1. Ti2SiGe (C2/m): DFT (LDA) density of states within about 0.4 eV of the Fermi level 0.666 states/eV per atom